Calculated properties

1. Ca4Ga3Al (Pmm2): r2SCAN bulk resistivity times mean free path along the axis where the product is largest 47.3 ×10⁻¹⁶ Ω m²
2. La12Al5Sn (Immm): r2SCAN bulk resistivity times mean free path along the axis where the product is largest 58.6 ×10⁻¹⁶ Ω m², transport spin polarization P_t 13 %
3. Ta10Nb (C2/m): r2SCAN bulk resistivity times mean free path along the axis where the product is largest 6.16 ×10⁻¹⁶ Ω m²
4. indium (Fddd): r2SCAN bulk resistivity times mean free path along the axis where the product is largest 8.35 ×10⁻¹⁶ Ω m²
5. Y2RhPtGa4 (Amm2): r2SCAN bulk resistivity times mean free path along the axis where the product is largest 20.0 ×10⁻¹⁶ Ω m²
6. ScPt (Pnma): r2SCAN bulk resistivity times mean free path along the axis where the product is largest 25.0 ×10⁻¹⁶ Ω m²
7. Y5Te4Se (I4/mmm): r²SCAN+rVV10 bulk resistivity times mean free path along the axis where the product is largest 154 ×10⁻¹⁶ Ω m²
8. Mg6MnCrO8 (P4/mmm): r²SCAN+U bulk resistivity times mean free path along the axis where the product is largest 754 ×10⁻¹⁶ Ω m², transport spin polarization P_t 100 %
9. AgZn5Al (C2/c): r2SCAN bulk resistivity times mean free path along the axis where the product is largest 15.4 ×10⁻¹⁶ Ω m²
10. GdTc2P2 (I4/mmm): r2SCAN bulk resistivity times mean free path along the axis where the product is largest 14.5 ×10⁻¹⁶ Ω m², transport spin polarization P_t 13 %
11. Sc4Pt2Ga5 (P2/m): r2SCAN bulk resistivity times mean free path along the axis where the product is largest 27.8 ×10⁻¹⁶ Ω m²
12. LaMg3Pd (P2_1/m): r2SCAN bulk resistivity times mean free path along the axis where the product is largest 29.1 ×10⁻¹⁶ Ω m²